DFT results

Task: estimate the r2SCAN+U result for monoclinic CrSb(SeO3)4 (#14).
Answer: bandgap pressure coefficient α_P 50.9 meV/GPa, calculated ∂E_g/∂(ln V) -2.37 eV, calculated change in the smallest direct energy gap per unit volumetric strain -2.26 eV, volume scaling exponent of the magnetic moment 0.03 and B 46.5 GPa

Task: estimate the r2SCAN+rVV10 result for cubic zinc telluride.
Answer: bandgap pressure coefficient α_P 97.5 meV/GPa, calculated ∂E_g/∂(ln V) -5.09 eV, calculated change in the smallest direct energy gap per unit volumetric strain -5.09 eV and B 52.2 GPa
Experiment gives ZnTe (F-43m) a pressure slope of the gap of 83 meV/GPa (zincblende, direct gap) and a bulk modulus of 51 GPa (cubic ZnS type, mean cation polyhedral modulus, equals crystal's by symmetry).

Q: What does r2SCAN give for trigonal PbAlIO6 (#149)?
A: The bandgap pressure coefficient α_P is -21.9 meV/GPa, the calculated ∂E_g/∂(ln V) is 2.30 eV, the calculated change in the smallest direct energy gap per unit volumetric strain is 2.09 eV and the B is 105 GPa.

Q: What does r2SCAN+U give for tetragonal Ba2SrFe2O6 (#139)?
A: The bandgap pressure coefficient α_P is -3.6 meV/GPa, the calculated ∂E_g/∂(ln V) is 0.39 eV, the calculated change in the smallest direct energy gap per unit volumetric strain is -1.66 eV, the volume scaling exponent of the magnetic moment is 0.12 and the B is 108 GPa.

Q: What does r2SCAN+rVV10 give for monoclinic C6H8CdI2N4 (#15)?
A: The bandgap pressure coefficient α_P is -58.0 meV/GPa, the calculated ∂E_g/∂(ln V) is 0.77 eV, the calculated change in the smallest direct energy gap per unit volumetric strain is -1.58 eV and the B is 13.2 GPa.

Task: estimate the r2SCAN+rVV10 result for rhombohedral LaAg3Se3 (#148).
Answer: bandgap pressure coefficient α_P 10.9 meV/GPa, calculated ∂E_g/∂(ln V) -0.52 eV, calculated change in the smallest direct energy gap per unit volumetric strain -0.52 eV and B 48.2 GPa

Task: estimate the r2SCAN result for orthorhombic BaLaCuS3 (#62).
Answer: bandgap pressure coefficient α_P -15.3 meV/GPa, calculated ∂E_g/∂(ln V) 1.00 eV, calculated change in the smallest direct energy gap per unit volumetric strain 1.00 eV and B 65.4 GPa

Task: estimate the r2SCAN+rVV10 result for C24H10N2Na2O18Zn4 (C2/m).
Answer: bandgap pressure coefficient α_P -20.2 meV/GPa, calculated ∂E_g/∂(ln V) 0.63 eV, calculated change in the smallest direct energy gap per unit volumetric strain 0.35 eV and B 31.2 GPa

Task: estimate the r2SCAN+rVV10 result for tetragonal Be(NO3)2·4H2O (#122).
Answer: bandgap pressure coefficient α_P 6.2 meV/GPa, calculated ∂E_g/∂(ln V) -0.15 eV, calculated change in the smallest direct energy gap per unit volumetric strain -0.25 eV and B 24.6 GPa

Q: What does r2SCAN+U give for tetragonal La2MoO5 (#87)?
A: The bandgap pressure coefficient α_P is -8.3 meV/GPa, the calculated ∂E_g/∂(ln V) is 1.13 eV, the calculated change in the smallest direct energy gap per unit volumetric strain is 1.20 eV, the volume scaling exponent of the magnetic moment is 0.10 and the B is 136 GPa.

Q: What does r2SCAN+rVV10 give for triclinic C34H32N4O8Zn2 (#2)?
A: The bandgap pressure coefficient α_P is -46.8 meV/GPa, the calculated ∂E_g/∂(ln V) is 0.66 eV, the calculated change in the smallest direct energy gap per unit volumetric strain is 1.28 eV and the B is 14.1 GPa.

Task: estimate the r2SCAN result for Ca5(PO4)3F (P63/m).
Answer: bandgap pressure coefficient α_P 60.8 meV/GPa, calculated ∂E_g/∂(ln V) -5.71 eV, calculated change in the smallest direct energy gap per unit volumetric strain -5.88 eV and B 93.9 GPa
When Ca5(PO4)3F (P63/m) is measured, the bulk modulus is 98 GPa (fluorapatite).

Q: What does r2SCAN+rVV10 give for BaAs2Te2Se6 (P-1)?
A: The bandgap pressure coefficient α_P is -118 meV/GPa, the calculated ∂E_g/∂(ln V) is 2.51 eV, the calculated change in the smallest direct energy gap per unit volumetric strain is 1.49 eV and the B is 21.3 GPa.

Q: What does r2SCAN+rVV10 give for C12H23NO6 (P1)?
A: The bandgap pressure coefficient α_P is -55.6 meV/GPa, the calculated ∂E_g/∂(ln V) is 0.68 eV, the calculated change in the smallest direct energy gap per unit volumetric strain is 0.46 eV and the B is 12.2 GPa.

Q: What does r2SCAN+rVV10 give for orthorhombic Ba2GaTiTe5 (#36)?
A: The bandgap pressure coefficient α_P is -28.2 meV/GPa, the calculated ∂E_g/∂(ln V) is 0.92 eV, the calculated change in the smallest direct energy gap per unit volumetric strain is 0.87 eV, the volume scaling exponent of the magnetic moment is 0.21 and the B is 32.7 GPa.

Q: What does r2SCAN give for Ba3MgTiWO9 (P63mc)?
A: The bandgap pressure coefficient α_P is -4.0 meV/GPa, the calculated ∂E_g/∂(ln V) is 0.48 eV, the calculated change in the smallest direct energy gap per unit volumetric strain is 0.48 eV and the B is 120 GPa.

Task: estimate the r2SCAN result for Na2Ba2SrAl4F20 (P21/c).
Answer: bandgap pressure coefficient α_P 82.7 meV/GPa, calculated ∂E_g/∂(ln V) -5.57 eV, calculated change in the smallest direct energy gap per unit volumetric strain -5.57 eV and B 67.3 GPa

Q: What does r2SCAN give for monoclinic Ba2Ca(BO3)2 (#12)?
A: The bandgap pressure coefficient α_P is 45.9 meV/GPa, the calculated ∂E_g/∂(ln V) is -3.64 eV, the calculated change in the smallest direct energy gap per unit volumetric strain is -3.64 eV and the B is 79.2 GPa.

Q: What does r2SCAN+rVV10 give for triclinic PbC12N4H10Br2 (#2)?
A: The bandgap pressure coefficient α_P is -364 meV/GPa, the calculated ∂E_g/∂(ln V) is 2.83 eV, the calculated change in the smallest direct energy gap per unit volumetric strain is 3.37 eV and the B is 7.8 GPa.

Q: What does r2SCAN+U give for orthorhombic Sr2YCu2NiO7 (#46)?
A: The bandgap pressure coefficient α_P is -4.2 meV/GPa, the calculated ∂E_g/∂(ln V) is 0.54 eV, the volume scaling exponent of the magnetic moment is 0.20 and the B is 128 GPa.

Task: estimate the r2SCAN result for orthorhombic Sm3InS6 (#58) (remark: 4f levels left out).
Answer: bandgap pressure coefficient α_P -27.0 meV/GPa, calculated ∂E_g/∂(ln V) 2.25 eV, calculated change in the smallest direct energy gap per unit volumetric strain 2.25 eV and B 83.4 GPa

Q: What does r2SCAN+rVV10 give for trigonal elemental phosphorus (#164)?
A: The bandgap pressure coefficient α_P is -501 meV/GPa, the calculated ∂E_g/∂(ln V) is 8.81 eV, the calculated change in the smallest direct energy gap per unit volumetric strain is 1.42 eV and the B is 17.6 GPa.
As measured, P (black, Cmce) has a bulk modulus of 30 GPa.

Q: What does r2SCAN give for triclinic AgAuF5 (#2)?
A: The bandgap pressure coefficient α_P is -3.2 meV/GPa, the calculated ∂E_g/∂(ln V) is 0.08 eV, the calculated change in the smallest direct energy gap per unit volumetric strain is -0.35 eV, the volume scaling exponent of the magnetic moment is 0.11 and the B is 24.2 GPa.

Q: What does r2SCAN give for monoclinic LiScAs2O7 (#5)?
A: The bandgap pressure coefficient α_P is 41.2 meV/GPa, the calculated ∂E_g/∂(ln V) is -3.87 eV, the calculated change in the smallest direct energy gap per unit volumetric strain is -3.48 eV and the B is 94.0 GPa.